Ag3VO4 (P-43n)
functional: a learned potential, on slabs that it relaxed and DFT didn't
Wulff-averaged surface energy from slabs optimized by a machine learning interatomic potential without DFT relaxation: 0.55 J/m²
Wulff area fraction of the main facet family from slabs relaxed with a machine-learning potential but not with DFT: 71 %
Wulff shape flatness (MLIP-relaxed slabs, no DFT relaxation): 1
Wulff shape elongation (MLIP-relaxed slabs, no DFT relaxation): 1
Wulff shape sphericity (MLIP-relaxed slabs, no DFT relaxation): 0.94

Rb2Si4O9 (P-62m)
functional: r2SCAN+rVV10
magnetic moment per atom: 0.00 μB/atom

CsBa4Nb5WO20 (Pmmm)
functional: r²SCAN
ρ_calc: 5.30 g/cm^3
energy relative to the most stable decomposition products: 59 meV/atom
energy of cohesion: 6.39 eV per atom

MoIn26P26Cl (R3m)
functional: HSE06
theoretical energy gap: 0.00 eV

Zn6Ti13O32 (R3)
functional: r²SCAN
self-trapping energy of the electron polaron: 0.45 eV
energy of the self-trapped electron level below the conduction band edge: 1.25 eV
Ti-centered electron polaron level depth: 1.25 eV

Cu3Cd2Al (P4132)
functional: r²SCAN
magnetic moment per atom: 0.00 μB/atom

TlTi2CO2 (P63/mmc)
functional: r²SCAN
average volume per atom: 12.8 Å³/atom

Sc2PdSb2 (R3m), interstitial H
functional: r2SCAN+rVV10
binding energy Eb of one inserted H atom: -0.68 eV
V(host + one H atom) − V(host): 0.5 Å^3
M_tot(host cell + one H atom) − M_tot(host cell): 0.00 μB

KBa4O4 (I4/m)
functional: r²SCAN
average volume per atom: 24.5 Å³/atom

MgTiTeO6 (P42nm)
functional: r²SCAN
average volume per atom: 10.8 Å³/atom

Lu11Y11Ag2O36 (P1)
functional: r²SCAN
rigidity modulus: 61 GPa
Young's modulus of elasticity: 160 GPa

pyrochlore Ca2Nb2O7, (211)-oriented surface
functional: r²SCAN
surface energy per unit area: 1.33 J/m²

KBa7Sc4Nb4O24 (P-43m)
functional: PBEsol
magnetic moment per atom: 0.00 μB/atom

La2Mo2O9 (Cmc21)
functional: r2SCAN+U
rigidity modulus: 35 GPa
Young's modulus of elasticity: 87 GPa

ScRhTe (P63mc), (10-12) surface
functional: r²SCAN
surface energy per unit area: 0.80 J/m²

Ba3PO2N2H (C2/c), carriers: holes
functional: HSE06 with spin-orbit coupling where it matters, at 300 K
HSE06 density-of-states hole mass mdh: 4.86 m0

Hf3CuO (Cmcm)
functional: r²SCAN
elongation of the Wulff shape: 1
flatness of the minimum-surface-energy crystal shape: 1.17
area fraction of the dominant facet family in the Wulff shape: 23 %
surface energy weighted by Wulff facet area fractions: 1.85 J/m²
nanoparticle formation energy (size 5 nm): -0.975 eV per atom
particle sphericity from the Wulff construction: 0.94

Li2Mg3SnP4 (I-42m)
functional: r²SCAN
ρ_calc: 2.60 g/cm^3
energy of cohesion: 3.19 eV per atom

NiAlCr4Te8 (F-43m)
functional: r²SCAN
ρ_calc: 6.05 g/cm^3
energy relative to the most stable decomposition products: 40 meV/atom
energy of cohesion: 3.30 eV per atom
Fermi-level density of states: 0.50 per eV per atom

RbAg2VO4 (I-42m)
functional: r2SCAN+rVV10
electron band mass: 1.02 m0

Ca7Bi2SiO6 (Cmcm)
functional: r²SCAN
bulk elastic modulus: 59 GPa

In3AlSb2As2 (C2)
functional: r2SCAN+rVV10
bulk elastic modulus: 56 GPa

Lu2Ti3O7S2 (Pbcm)
functional: HSE06
magnetic moment per atom: 0.00 μB/atom

Cd6ZnSb2Te4 (C2), (11-2) surface
functional: r2SCAN+rVV10
remark: perhaps lowered by a distortion
surface energy per unit area: 0.46 J/m²

Pt2Ge (I4/mmm), (114)-oriented surface
functional: r²SCAN
surface energy per unit area: 1.28 J/m²

Mg12Hf11CrB47C (Cm)
functional: r²SCAN
largest site-resolved magnetic moment: 2.11 μB
net magnetization: 0.00 T
abs((N_↑ − N_↓)/(N_↑ + N_↓)) at EF: 0.00 %
energy by which FM order is favored over the best competing order: -55 meV per magnetic atom

LuO(OH) (Pnma)
functional: r²SCAN
rigidity modulus: 39 GPa
Young's modulus of elasticity: 87 GPa

K2FeAlO4 (C2221)
functional: r2SCAN+U
largest site-resolved magnetic moment: 3.79 μB
net magnetization: 0.00 T
energy by which FM order is favored over the best competing order: -7 meV per magnetic atom

P2O5 (P321)
functional: r²SCAN
ρ_calc: 3.36 g/cm^3
energy relative to the most stable decomposition products: 87 meV/atom
energy of cohesion: 5.03 eV per atom
experiment: P2O5 (M (rhombohedral), R3c): density 2.284 g/cm³ (293 K, pycnometry); P4O10 (phase not stated): cohesive energy 1612.8 kcal/mol (298 K, crystalline, thermochemical)

Bi3OTe3 (P63/m), (11-22)-oriented surface
functional: r2SCAN+rVV10
workfunction: 4.00 eV

WPt3 (Pmmn)
functional: r²SCAN
ρ_calc: 20.98 g/cm^3
energy relative to the most stable decomposition products: 15 meV/atom
energy of cohesion: 6.54 eV per atom
Fermi-level density of states: 0.60 per eV per atom

Tc5Ge3 (I4/mcm)
functional: r²SCAN
rigidity modulus: 77 GPa
Young's modulus of elasticity: 211 GPa